* CrB4 (Immm), biaxial ε∥ = -1.6%, (001) plane: GGA-PBEsol lowest Γ-point phonon frequency excluding acoustic modes (imaginary reported as negative) 440.8 cm-1
* CsZnAs (C2/m): PBEsol+D3 calculated band gap 1.10 eV
* AgBGeO4 (I-4): HLE17 calculated direct band gap 3.866 eV
* HfSn2S3Se3 (R3): HSE06+D3(BJ) calculated direct band gap 1.575 eV, directionally averaged hole effective mass (harmonic mean) 0.932 m0
* Hf3N (R-3c): r²SCAN+SOC D(E) averaged from about 0.2 eV below to about 0.2 eV above EF 0.628 states/eV per atom
* cubic BaFeO3, 6 GPa: r²SCAN (remark: without LO-TO splitting) highest phonon wavenumber at q = 0 (without LO–TO splitting) 474 cm-1
* CuAl2AsSe2 (I-4m2): PET-OMAD-S (machine-learned potential) G_VRH 28.06 GPa, E_VRH 74.24 GPa, elastic stiffness constant C11 117.2 GPa, elastic stiffness constant C12 37.80 GPa, elastic stiffness constant C13 57.51 GPa, elastic stiffness constant C33 89.93 GPa
* TaGaAs (P4/nmm): HSE12s D(E) averaged from about 0.2 eV below to about 0.2 eV above EF 0.323 states/eV per atom